Computed values

| crystal | space group | system | functional | remark | result |
|---|---|---|---|---|---|
| a-InGaZnO4 cooled at a rate of 270 × 10¹² K/s | - | O atom (neighbours Zn at 2.05 Å (which has 4 O), In at 2.13 Å (5 O), In at 2.14 Å (5 O), In at 2.24 Å (5 O)), defect-free, melt-quenched sample 8 | r²SCAN ΔSCF | not checked against measurements; a learned potential made the glass | core-electron binding energy shift ΔCEBE of O 1s from the O mean in the defect-free film 0.75 eV |
| adsorbate-free Ru(0001) | - | O atom (bonded to N, and to Ru of the surface) of intact adsorbed N2O, surface coverage 0.99 nm⁻² | r²SCAN ΔSCF on r²SCAN+rVV10 geometries | not checked against measurements; at best metastable, as a reacted form is lower | O 1s BE shift (after adding the work function of the surface without adsorbates, reference: O attached to N in N2O vapor) -6.66 eV; O 1s binding-energy shift excluding final-state relaxation, relative to O bound to N in gaseous N2O and aligned to the vacuum level by adding the adsorbate-free work function -1.51 eV; screening term in ΔE_B(O 1s) relative to N-bound O in N2O(g), with the adsorbate-free work function φ added to the Fermi-referenced E_B -5.15 eV |
| amorphous HfO2 with 6.7 OH per nm² | - | O atom (bonded to C, and to Hf of the surface; accepting an H bond from O) of intact adsorbed acetylacetone (enol), coverage 0.84 per nm² | r²SCAN ΔSCF on r²SCAN+rVV10 geometries | not checked against measurements; one small patch, and a learned potential made the glass | O 1s BE shift (ref. C-bonded O in Hacac gas) -0.30 eV; initial-state part of the O 1s shift (relative to O bonded to C in gaseous Hacac) 1.02 eV; final-state (screening) part of the O 1s shift (relative to O bonded to C in gaseous Hacac) -1.32 eV |
| amorphous In-Ga-Zn-O (In:Ga:Zn = 4:1:1) | - | O atom (neighbours Ga at 1.96 Å (which has 5 O), In at 2.19 Å (6 O), In at 2.19 Å (5 O), In at 2.32 Å (7 O); 3.99 Å from the defect) at an O vacancy holding one H (charge -1; as H on metal; the missing O was bonded to 3 In and 1 Zn; nearest metals Ga at 1.7 Å, In at 1.7 Å, In at 2.5 Å, In at 2.9 Å and Zn at 3.2 Å) | LAK ΔSCF on r²SCAN geometries | not checked against measurements; a learned potential made the glass; metals trap two of the electrons, and in HSE06 such forms are almost never as stable as charge +1; without the cell's charged background, about 0.2 eV higher per unit of positive charge | core-electron binding energy shift ΔCEBE of O 1s from the O mean in the defect-free film -0.46 eV |
| ordered Hf0.5Zr0.5O2 | Pc, monoclinic | Ge(Hf), polar orthorhombic phase, Hf and Zr in alternate (001) planes, charge 0, atom: O with 1 Hf at 2.01 Å and 2 Zr at 2.01 to 2.13 Å, 2.8 Å from the defect | r²SCAN ΔSCF | such values missed their lab check | O 1s BE shift referenced to the same crystallographic site in the pristine host -0.58 eV; O 1s binding energy minus its site-averaged value in the defect-free lattice -0.35 eV; initial-state contribution to the O 1s core-level shift relative to the same site in the perfect crystal -0.61 eV; final-state relaxation contribution to the O 1s BE shift from the perfect-lattice value at the same site 0.03 eV |
| amorphous Al2O3 on the (001) surface of bixbyite In2O3 | - | mean line of the regular O atoms inside the amorphous Al2O3 in a stack | PBEsol ΔSCF on HSE06 geometries | one small model of the interface; includes this model's interface dipole | core-level O 1s binding-energy shift (relative to the mean line inside the bixbyite In2O3) 1.05 eV |
| amorphous ternary oxide containing indium and gallium in a mole ratio of 3 to 1 | - | random atom, defects: none | r²SCAN ΔSCF | not checked against measurements; a learned potential made the glass | mean core-level binding-energy shift ΔE_B of O 1s (5 sites bonded to 3 In and 1 Ga, zero at the O average of the defect-free film) 0.33 eV; site-averaged O 1s CLS in 4-fold indium coordination (6 sites, site BE minus mean O BE in the defect-free film) 0.11 eV; mean core-level binding-energy shift ΔE_B of O 1s (6 sites bonded to 1 In and 2 Ga, zero at the O average of the defect-free film) 0.04 eV |
| Al2O3 on Ge(001) | - | O atom (bonded to 3 Al at 1.75 to 2.17 Å; 5.4 Å into the amorphous Al2O3 from the interface) in a stack | PBEsol ΔSCF on HSE06 geometries | atoms' shifts narrowly missed their lab check; one small model of the interface | O 1s XPS peak shift towards higher binding energy from the average position inside the amorphous Al2O3 -0.51 eV; initial-state contribution to the O 1s core-level shift relative to the mean line inside the amorphous Al2O3 -0.41 eV; O 1s binding-energy shift due to final-state effects (reference: average line inside the amorphous Al2O3 film) -0.10 eV |
| amorphous In-Ga-Zn-O (In:Ga:Zn = 2:2:1) | - | O atom (of a hydroxyl; neighbours In at 2.17 Å (which has 5 O), In at 2.30 Å (6 O), In at 2.52 Å (6 O); H at 0.992 Å; 0.99 Å from the defect) at interstitial H (charge -1; as a hydroxyl; nearest metals In at 2.6 Å, Ga at 2.7 Å, In at 2.8 Å, In at 2.9 Å and In at 2.9 Å) | HSE06 ΔSCF on r²SCAN geometries | a learned potential made the glass; the structure isn't a minimum in HSE06; metals trap two of the electrons, and in HSE06 such forms are almost never as stable as charge +1; includes a lasting rearrangement of the glass; without the cell's charged background, about 0.2 eV higher per unit of positive charge | core-electron binding energy shift ΔCEBE of O 1s from the O mean in the defect-free film 0.61 eV |
| cassiterite (SnO2) | - | Au(Sn), charge +1, atom: O with 1 Au at 2.02 Å and 2 Sn at 2.09 to 2.11 Å, 2.0 Å from the defect | HSE06 ΔSCF on r²SCAN geometries | such values missed their lab check | O 1s core-level shift (CLS) referenced to the ideal bulk crystal 0.73 eV |
| amorphous In-Ga-Zn oxide (In:Ga:Zn = 3:1:1) | - | O atom (neighbours Ga at 1.81 Å (which has 4 O), In at 2.07 Å (5 O), In at 2.14 Å (6 O)), defect-free, quenched sample 2 | r²SCAN ΔSCF | not checked against measurements; a learned potential made the glass | core-electron binding energy shift ΔCEBE of O 1s from the O mean in the defect-free film 0.39 eV |
| amorphous In-Ga-Zn-O (In:Ga:Zn = 5:1:6) | - | O atom (neighbours Ga at 1.97 Å (which has 5 O), Zn at 2.06 Å (5 O), In at 2.11 Å (5 O), In at 2.24 Å (6 O); 2.59 Å from the defect) at an O vacancy (charge 0; the missing O was bonded to 3 In and 1 Zn; nearest metals In at 1.5 Å, Zn at 1.8 Å, In at 2.3 Å, In at 2.9 Å and Zn at 3.3 Å) | HSE06 ΔSCF on r²SCAN geometries | not checked against measurements; a learned potential made the glass | core-electron binding energy shift ΔCEBE of O 1s from the O mean in the defect-free film 0.36 eV |
| TiN(001)/amorphous HfO2/TiN(001) with an excess of 5.2 O atoms nm⁻² | - | O atom (bonded to 1 Al at 1.90 Å, 1 Ti at 1.92 Å and 1 Hf at 2.09 Å; bonded to the added Al; 1.5 Å into the amorphous HfO2 from the electrode's outer plane) at Al on N's site (0.7 Å outside the electrode's outer plane) in a stack | LAK ΔSCF on r²SCAN geometries | atoms' shifts narrowly missed their lab check; one small model of the interface; the stack has a lower, rebuilt form; includes a wider rearrangement of the stack; atoms move off their sites; the shift's zero is unsure by a few tenths of an eV | O 1s core-level shift (CLS) referenced to the average binding energy 3 to 5.5 Å from the metal in amorphous HfO2 with the defect absent 0.17 eV |
| orthorhombic Hf0.5Zr0.5O2(100) slab supported on non-crystalline SiO2 | - | O atom (bonded to 2 Zr at 2.03 to 2.10 Å and 1 Hf at 2.15 Å; 5.8 Å into the orthorhombic Hf0.5Zr0.5O2 from the interface) in a stack | HSE06 ΔSCF | atoms' shifts narrowly missed their lab check; one small model of the interface; the alloy is an ordered stand-in | O 1s BE shift (vs. mean line inside orthorhombic Hf0.5Zr0.5O2) -0.11 eV |
| adsorbate-free W(110) | - | O atom (bonded to H and C, and to W of the surface; donating an H bond to O) of intact adsorbed hexafluoroacetylacetone (enol), surface coverage 0.88 nm⁻² | PBEsol ΔSCF on r²SCAN+rVV10 geometries | not checked against measurements | core-level O 1s binding-energy shift (relative to O bonded to H and C in gaseous Hhfac, after adding the adsorbate-free surface's work function) -2.58 eV |
| Al2O3-on-Al0.25Ga0.75N heterostructure with (0001) substrate orientation | - | O atom (bonded to 3 Al at 1.71 to 1.87 Å; 2.9 Å from the defect's centre; 5.1 Å into the amorphous Al2O3 from the interface at the Ga face (0001) of Al0.25Ga0.75N) at an O vacancy (charge +2; 4.8 Å into the amorphous Al2O3 from the interface at the Ga face (0001) of Al0.25Ga0.75N) in a stack | r²SCAN ΔSCF on HSE06 geometries | atoms' shifts narrowly missed their lab check; one small model of the interface; the glass has partly ordered; includes a wider rearrangement of the stack | O 1s core-electron binding energy shift (ΔCEBE), zeroed at the interior average of the amorphous Al2O3 film without the defect 0.11 eV |